DFT results

At the scalar-relativistic Hartree-Fock level, a free pair of neutral chlorine and lutetium atoms (head-on approach along the lowest potential curve found, at the stated c.m. energy) (remark: not checked against measurements) shows a distance of closest approach (at 1000 eV) of 0.581 Å and a distance of closest approach (at 3000 eV) of 0.4122 Å.
According to scalar-relativistic ωB97M-V, an isolated pair of neutral Al and Mn atoms (lowest electronic state found, head-on collision, by centre-of-mass energy) (remark: not checked against measurements) has a distance of closest approach (at 1000 eV) of 0.4352 Å and a distance of closest approach (at 3000 eV) of 0.2867 Å.